First-principles data

harmonic transition-state theory on optB88-vdW//rev-vdW-DF2 run on elementary step CHCHNH* → CHCHN* + H* at the Co/Si-terminated (110) surface of CoSi2 (remark: the same calculation in rev-vdW-DF2 missed its lab check on barriers) finished: log10 of the forward rate constant in s⁻¹ (200 °C) = -0.5, log10 of the forward rate constant in s⁻¹ (300 °C) = 1.9, log10 of the forward rate constant in s⁻¹ (400 °C) = 3.6, log10 of the backward rate constant in s⁻¹ (300 °C, per site at unit coverages) = 2.5